Calculated properties

Within r²SCAN+rVV10, the etch step (*O)Si(OH)3 + H2O(g) → *OH + Si(OH)4(g) (H2O breaking the last Si-O back bond, with a neighbouring group of the surface as the proton's relay; once the site has reacted with 2 H2O) on amorphous SiO<sub>2</sub> surface bearing 4.1 OH per square nanometer (surface Si with pre-reaction bonds to O of 1.61, 1.61, 1.63 and 1.65 Å, of which the 1.63 Å one breaks, lateral cell area 1.45 nm²) (remark: not checked against measurements; one patch of a glass that a learned potential made; one site of one small amorphous model; the surface is metastable, as it has a lower form) is found to have a reactant adsorption energy (negative if bound) of -0.78 eV, an E<sub>rxn</sub> (non-interacting products minus non-interacting reactants) of 0.80 eV, a ΔE<sub>rxn</sub> (separated reactants → separated products, best site found) of 0.67 eV, a ΔE<sub>rxn</sub> from isolated reactants to adsorbed products (before desorption) of -0.32 eV and a desorption energy of the gas-phase product of 1.12 eV.